Relaxed structures from a DFT study of Al on Ga's site next to Fe on Ga's site in Ga2O3 (C2/m); on the Ga site with 6 O at a mean 2.00 Å and the Ga site with 6 O at a mean 2.00 Å

They can include metastable forms, forms that only their symmetry keeps from distorting, and reference structures, such as a clean host or a free molecule. Many lattices were held, and may come from another functional. Learned potentials proposed many of the starting structures, and made any amorphous part.

A supercell with the defect (1 Al, 1 Fe, 66 Ga and 102 O atoms, net moment 5 μB), relaxed in HSE06:
170
Lattice="-3.3507 -4.5598 -11.2842 -1.3888 -12.1593 5.641 -10.8679 6.0797 -5.6454" pbc="T T T"
Ga -13.52 1.52 -15.268
O -13.068 -4.557 -13.491
O -13.059 -1.518 -13.493
O -13.067 1.519 -13.493
Ga -10.177 -3.037 -12.95
Ga -10.194 0 -12.955
O -9.192 -4.558 -12.656
O -9.192 -1.513 -12.664
Ga -13.405 -6.079 -12.334
Ga -13.405 -3.036 -12.333
Ga -13.412 0 -12.333
O -11.518 -6.077 -11.65
O -5.389 -4.56 -11.649
O -11.515 -3.04 -11.649
O -11.52 0 -11.648
O -13.571 -7.598 -10.923
O -7.445 -6.081 -10.915
O -13.571 -4.559 -10.922
O -7.443 -3.042 -10.922
O -13.57 -1.519 -10.923
Ga -11.677 -10.633 -10.24
Ga -11.682 -7.596 -10.243
Ga -5.552 -6.08 -10.241
Ga -11.678 -4.563 -10.235
Ga -5.554 -3.04 -10.237
Ga -11.68 -1.521 -10.239
Ga -11.676 1.521 -10.241
O -9.773 -7.594 -9.935
O -3.64 -6.079 -9.912
O -9.764 -4.567 -9.903
O -9.769 -1.522 -9.914
O -9.758 1.524 -9.923
Ga -8.78 -9.101 -9.619
Ga -8.777 -6.088 -9.602
Ga -8.782 -3.042 -9.624
Ga -8.779 -0.002 -9.625
O -12.023 -12.158 -9.091
O -12.017 -9.11 -9.079
O -5.892 -7.599 -9.085
O -12.014 -6.084 -9.072
O -5.899 -4.562 -9.078
O -12.02 -3.042 -9.081
O -5.89 -1.521 -9.079
O -12.016 0.002 -9.082
O -12.024 3.038 -9.083
O -8.317 -12.168 -7.868
O -8.323 -3.05 -7.85
O -8.348 -9.032 -7.835
O -8.355 -6.135 -7.818
O -8.327 -0.004 -7.849
Ga -5.438 -13.679 -7.307
Ga -5.424 -10.636 -7.302
Ga -11.56 -9.098 -7.305
Ga -5.457 -7.597 -7.306
Ga -11.543 -6.092 -7.3
Ga -5.437 -4.561 -7.306
Ga -11.564 -3.044 -7.307
Ga -5.436 -1.519 -7.305
Ga -11.563 -0.002 -7.307
Ga -11.565 3.04 -7.309
O -4.447 -12.161 -7.016
O -10.601 -10.636 -7.029
O -4.45 -9.108 -7.015
O -10.529 -7.601 -6.999
O -4.456 -6.084 -7.014
O -10.574 -4.561 -7.014
O -4.451 -3.041 -7.013
O -10.577 -1.523 -7.017
O -10.577 1.52 -7.019
O -10.579 4.561 -7.017
Ga -8.669 -13.68 -6.687
Fe -8.67 -10.616 -6.727
Al -8.672 -7.589 -6.66
Ga -8.665 -4.576 -6.699
Ga -2.538 -3.04 -6.689
Ga -8.666 -1.527 -6.692
Ga -8.666 1.519 -6.696
O -6.777 -13.678 -6.011
O -6.757 -10.628 -5.998
O -12.904 -9.111 -6.011
O -6.822 -7.595 -6.038
O -12.899 -6.084 -6.014
O -6.783 -4.569 -6.012
O -6.777 -1.523 -6.008
O -6.778 1.52 -6.012
O -8.827 -12.175 -5.274
O -8.835 -9.039 -5.298
O -8.839 -6.127 -5.304
O -2.702 -4.559 -5.279
O -8.831 -3.047 -5.281
O -2.706 -1.519 -5.279
O -8.83 -0.002 -5.281
O -8.832 3.041 -5.284
Ga -6.945 -12.157 -4.598
Ga -6.946 -9.112 -4.607
Ga -13.075 -7.598 -4.598
Ga -6.946 -6.084 -4.608
Ga -6.946 -3.041 -4.596
Ga -6.943 -0.001 -4.598
Ga -6.943 3.04 -4.603
O -5.03 -15.2 -4.272
O -5.033 -12.158 -4.27
O -5.033 -9.114 -4.275
O -11.17 -7.598 -4.265
O -5.032 -6.08 -4.277
O -11.153 -4.563 -4.275
O -5.033 -3.042 -4.272
O -11.157 -1.52 -4.272
O -5.031 -0.001 -4.272
O -11.156 1.52 -4.274
Ga -4.045 -13.678 -3.982
Ga -4.047 -10.636 -3.984
Ga -10.165 -9.11 -3.991
Ga -4.044 -7.597 -3.982
Ga -10.167 -6.086 -3.99
Ga -4.043 -4.56 -3.982
Ga -10.17 -3.041 -3.983
Ga -4.046 -1.521 -3.98
Ga -10.168 0 -3.983
Ga -10.17 3.041 -3.983
O -7.296 -10.631 -3.445
O -7.273 -7.596 -3.443
O -7.291 -4.567 -3.445
O -7.284 -1.52 -3.438
O -7.283 1.521 -3.441
O -3.59 -13.68 -2.207
O -3.588 -10.638 -2.21
O -9.713 -9.119 -2.213
O -3.585 -7.598 -2.209
O -9.712 -6.08 -2.214
O -3.588 -4.56 -2.207
O -9.712 -3.04 -2.208
O -3.59 -1.52 -2.205
O -3.591 1.519 -2.206
Ga -6.829 -10.637 -1.671
Ga -6.824 -7.599 -1.668
Ga -6.829 -4.562 -1.67
Ga -6.826 -1.52 -1.663
O -5.84 -12.156 -1.378
O -5.838 -9.12 -1.378
O -5.839 -6.079 -1.371
O -11.967 -4.56 -1.378
O -5.84 -3.042 -1.384
Ga -3.925 -12.158 -1.052
Ga -3.925 -9.12 -1.052
Ga -10.054 -7.599 -1.054
Ga -10.055 -4.561 -1.053
Ga -3.926 -6.079 -1.049
Ga -3.93 -3.04 -1.046
Ga -3.93 -0.001 -1.045
O -2.036 -9.121 -0.366
O -8.162 -7.597 -0.369
O -2.035 -6.08 -0.363
O -8.166 -4.562 -0.369
O -2.037 -3.04 -0.367
O -4.09 -10.64 0.36
O -4.089 -7.599 0.356
O -10.218 -6.077 0.359
O -4.091 -4.559 0.365
Ga -2.199 -10.641 1.043
Ga -2.201 -7.598 1.048
Ga -2.2 -4.559 1.045
O -6.42 -9.122 1.362
O -6.411 -6.07 1.386
Ga -5.433 -7.602 1.644
Ga -5.43 -10.641 1.659
O -2.549 -12.156 2.204
O -2.539 -9.12 2.201
O -2.546 -6.077 2.21
Ga -2.088 -12.159 3.977
